Simulation summary

crystal  symmetry  system  functional  remark  specific surface energy [J m-2]
intermetallic TiBi₄(001) surface  No. 15  d_slab = 6.8 Å  HISS  doubtful: it includes the strain energy of another functional's geometry  0.17
CdP₂Si chalcopyrite(110) surface  -  d_slab = 6.0 Å  PBEsol  -  0.82